{"compound": "orthorhombic Au2NaKS2", "space_group": "#38", "method": "r2SCAN meta-GGA", "lowest optical phonon frequency at Γ (imaginary shown as negative) [cm^-1]": 42.73, "ε∞ (isotropic average)": 4.656, "zero-frequency electronic refractive index (directional average)": 2.158}
{"compound": "orthorhombic MnTi3", "space_group": "#71", "system": "at a pressure of 1.5 GPa", "method": "GGA-PBEsol", "lowest optical phonon frequency at Γ (imaginary shown as negative) [cm^-1]": 96.75}
{"compound": "CdBe3Te4", "space_group": "Pmm2", "method": "GGA-PBEsol", "electron effective mass [m_0]": 0.48}
{"compound": "PbHgS2", "space_group": "C2/m", "method": "rVV10", "formation enthalpy [eV/atom]": -0.38}